First-principles data

Ag2PdGaF6 (space group P-1) by r2SCAN => hole mass (at 4° from [01−1]) 2.9 m_e, hole mass (at 12° from the normal to the bc plane) 8.6 m_e
TlRu(PO4)2 (space group No. 148) by r2SCAN => hole mass (in the ab plane) 2.3 m_e, hole mass (along c) 3.5 m_e
C13H8F2O (space group No. 15) by r2SCAN+rVV10 => hole mass (along b) 26 m_e, hole mass (along c) 26 m_e
Ba3In2P4 (space group C2/c) by r2SCAN+rVV10 => hole mass (at 3° from c) 0.28 m_e, hole mass (at 3° from the normal to the bc plane) 0.99 m_e, hole mass (along b) 1.6 m_e